## Nb₃CN₂ (space group P6̄m2), N_C[0], 24-site supercell
SCAN results
density of electronic states g(E) within roughly 0.4 eV on either side of the Fermi level: 0.360 states/eV per atom

## tetragonal tungsten silicide, at a (001) biaxial strain of -3.6%
PBEsol results
density of electronic states g(E) within roughly 0.4 eV on either side of the Fermi level: 0.150 states/eV per atom

## ordered AlP₀.₅As₀.₅ (space group P3m1)
PBE results
ΔHf: -0.55 eV atom⁻¹

## CdO (space group Fm-3m), (001) surface, 16.5 Å film
PBEsol results
remark: doubtful
work function: 4.97 eV

## NaSnN (space group P63mc), (11-20) surface, 5.0 Å film
HSE06@PBE results
computed electronic band gap: 1.37 eV

## Y2TaNbO8 (space group C2), Br substituting for O (site 1 of 4), 1 in 16
HSE06@PBE results
computed max. energy gap near EF: 3.457 eV
computed highest occupied to lowest unoccupied eigenvalue gap: 1.907 eV
total spin magnetic moment of the cell: 1 Bohr magnetons
maximum site-projected spin moment: 0.640 Bohr magnetons

## ThPt2 (space group Fd-3m)
r²SCAN+SOC results
density of electronic states g(E) within roughly 0.4 eV on either side of the Fermi level: 0.661 states/eV per atom

## O3-sodium cobalt oxide, (112̄0) slab, t_film = 8.7 Å
PBEsol results
work function: 3.28 eV

## ordered Sc₀.₅In₀.₅N (space group Pmmn), (010) slab, t_film = 9.1 Å
HSE06 results
computed electronic band gap: 2.40 eV

## InAs (indium(III) arsenide) (space group Pa3̄)
r²SCAN results
lattice parameter a: 7.475 Å
ρ: 6.035 g/cm^3
average nearest-neighbor distance: 2.617 Å
minimum interatomic distance: 2.617 Å
expt.: InAs (phase not stated): density = 5.67 g/cm³ (single crystal, 4 K)

## ordered Sb₂Se₀.₅Te₂.₅ (space group C2/m), freestanding sheet, 1-layer-thick film
HSEsol results
computed direct band gap: 1.169 eV

## Si₂GeN₄ (space group P2₁/m)
PBEsol results
computed electronic band gap: 3.48 eV

## Sr₂MgH₆ (space group P3̄m1), (101̄0) slab, t_film = 14.1 Å
PBEsol results
EA: 1.18 eV

## RhPbBi (space group Ima2)
rev-vdW-DF2 results
remark: doubtful: it includes the strain energy of another functional's geometry
ΔHf: -0.09 eV atom⁻¹

## Cd₂HgSeTe₂ (space group P3m1)
Stillinger-Weber (force field) results
V/N: 31.7 Å3/atom

## CoPd (space group Pmmm)
PET-OMat-S (machine-learned potential) results
V/N: 13.3 Å3/atom